First-principles data

Ca1 O6 Ru1 Sb2 (space group R3, no. 146), -3% [0001] uniaxial strain by OFR2 → density of states within about 0.2 eV of the Fermi level 0.401 states/eV per atom, spin polarisation near the Fermi level -96.99 %, largest spin moment on one atom 1.293 μB